DFT results

Compound  System  Functional  Remark  Result
β-Si3N4(0001) with 6.0 NH2 and 6.0 NH per nm²  band of the Si-N stretch of NH2 bonded to Si (mixed with the motion of the slab's own bonds; one mode per cell) at the reacting site before the step N-H* + B2H6 → N-B2H5* + H2, 1.5 nm² cell  rev-vdW-DF2  not checked against measurements  infrared intensity (per cell, field normal to the surface) 17 km/mol
reaction Zr(MeCp)* → Zr(cyclo[C(CH3)CHCCHCH])* + H* on Al-terminated D023-ZrAl3(110)  -  r2SCAN+rVV10//rev-vdW-DF2  this method puts whole depositions too far uphill  reaction energy (each species adsorbed separately) 0.61 eV